Simulation summary

Sr<sub>2</sub>Ag<sub>2</sub>PBi in #156 was studied in GGA-PBEsol, where its lowest Γ-point phonon frequency excluding acoustic modes (imaginary reported as negative) equals 37.33 cm⁻¹.

Within MS0, CrMoRu6 in P-6m2 is found to have an electronic density of states near the Fermi level (within about 0.4 eV) of 0.979 states/eV per atom and a ΔH<sub>mix</sub> relative to CrRu<sub>3</sub> (P63/mmc) and MoRu<sub>3</sub> (P63/mmc) of 19.36 meV per atom.

The point defect As<sub>Se</sub> (next to 1 Nb and 2 Ti) in a sheet of niobium titanium selenide Nb<sub>2</sub>TiSe<sub>6</sub> (1 out of 18) was studied in r2SCAN+rVV10 (remark: doubtful), where its substitution energy equals 1.3 eV.

The (001) facet of Y-Co-Cu compound Y<sub>6</sub>CoCu<sub>5</sub> in #71 (t<sub>film</sub> = 14.4 Å) was studied in HSE, where its work function equals 3.2 eV.

Within GGA-PBEsol, Ir substituting for Ru (next to 4 Co, 4 Nb and 4 Ru) in TaNbRu3Co3 in P-4m2 (8.33% Ir) is found to have an electronic density of states near the Fermi level (within about 0.4 eV) of 1.081 states/eV per atom.

the Ni-Cu-Al compound Ni<sub>2</sub>CuAl in #47 was studied in GGA-PBEsol (remark: without LO-TO splitting), where its ω<sub>max</sub>(Γ) equals 335 cm⁻¹.

LaSc<sub>2</sub>NO<sub>2</sub> in #164 was studied in GGA-PBEsol, where its electronic density of states near the Fermi level (within about 0.4 eV) equals 0.263 states/eV per atom.

Within MACE-MPA-0 (machine-learned potential), the Mn-Pd-Al compound MnPd<sub>3</sub>Al<sub>4</sub> in #123 (remark: without LO-TO splitting) is found to have an ω<sub>max</sub>(Γ) of 296 cm⁻¹.

the scandium hafnium germanide Sc<sub>2</sub>HfGe<sub>2</sub> in #127 was studied in GGA-PBEsol, where its compression modulus equals 102 GPa.

The (10-10) facet of Sr-Ca-Ag compound Sr<sub>2</sub>CaAg<sub>3</sub> in #164 (t<sub>film</sub> = 9.3 Å) was studied in r²SCAN, where its mean nearest-neighbour (NN) spacing equals 3.088 Å, its film thickness (nucleus to nucleus) equals 8.588 Å and its shortest interatomic contact equals 2.987 Å.

Within GGA-PBEsol, Ca<sub>2</sub>Li<sub>8</sub>AsP<sub>3</sub> in #6 is found to have a mean bond length at the P site for 10-fold coordination of 2.731 Å and a mean bond length at the As site for 10-fold coordination of 2.762 Å.

Within r2SCAN+SOC, the (001) facet of scandium hafnium nitride Sc<sub>3</sub>Hf<sub>2</sub>N<sub>4</sub> in #12 (t<sub>film</sub> = 13.4 Å) is found to have an electronic density of states near the Fermi level (within about 0.2 eV) of 0.449 states/eV per atom.